Calculated properties

CdMg4ZnSe6 in P3m1 by DFT (LDA) -> mean electron mass 0.14 electron masses
CuScAsCl in R3m, no. 160 by DFT (LDA) -> energy of formation -0.75 eV per atom
Ti3NbC2 in Imm2, no. 44, neutral Ti vacancy (VTi) (site 3 of 3), 24-atom cell, from the pure elements by DFT (r2SCAN) -> defect formation energy 4.58 eV
TiNbO4 in Cmmm, no. 65, (010)-oriented surface, 6.8 Å film by DFT-PBE -> work function 4.13 eV